Computed values

compound & system & method & result \\
\hline
the third transition state in the aqueous cleavage of the Hf-O bond of Hf(OSiH3)2(OH)-OSiH3 (a cluster model of a silicate of Hf) by HF2⁻ & 3 further explicit waters, etchant at 1 mol/L, a path on which the metal first binds the new group; at this point: H transfer & B3LYP-D4/C-PCM & Hf–O distance to the leaving group 2.208 Å; imaginary-mode frequency ν$_{i}$ (magnitude) 533 cm⁻¹ \\
reaction of Hf(OH)$_{2}$I$_{2}$ with H$_{2}$O to form Hf(OH)$_{3}$I and HI in the gas phase & - & ωB97X-D3(BJ) & length of the newly formed Hf–O bond in the first product 1.91 Å; Mayer bond order (MBO) of the newly formed Hf–O bond in the first product 1.06; Hf Hirshfeld charge (first product) 0.78 e; H-I distance (new bond, second product) 1.61 Å; H–I Mayer bond order in the second product (new bond) 0.99 \\
protolysis reaction HfF$_{4}$(g) + CH$_{3}$C(O)OH(g) → Hf(CH$_{3}$C(O)O)F$_{3}$(g) + HF(g) & - & ωB97X-D3(BJ) & length of the newly formed Hf–O bond in the first product 2.16 Å; Mayer bond order (MBO) of the newly formed Hf–O bond in the first product 1.08; Hf Hirshfeld charge (first product) 0.95 e; H-F distance (new bond, second product) 0.93 Å; H–F Mayer bond order in the second product (new bond) 0.97 \\
reaction of Hf(CH$_{3}$O)I$_{3}$ with CH$_{3}$OH to form Hf(CH$_{3}$O)$_{2}$I$_{2}$ and HI in the gas phase & - & ωB97X-D3(BJ) & length of the newly formed Hf–O bond in the first product 1.89 Å; Mayer bond order (MBO) of the newly formed Hf–O bond in the first product 1.13; Hf Hirshfeld charge (first product) 0.65 e; H-I distance (new bond, second product) 1.61 Å; H–I Mayer bond order in the second product (new bond) 0.99 \\
first transition state for Hf–O bond cleavage in Hf(OH)$_{3}$-OHf(OH)$_{3}$ (HfO$_{2}$ cluster model) by H$_{3}$PO$_{4}$ in water & 4 further explicit waters, etchant at 1 mol/L, a path on which the metal first binds the new group; at this point: Hf-O forms & B3LYP-D4/C-PCM & Hf–O distance to the leaving group 2.113 Å; imaginary-mode frequency ν$_{i}$ (magnitude) 58 cm⁻¹; incipient Hf–O bond length 2.999 Å; angle between the forming bond and the leaving-group bond 62 degrees \\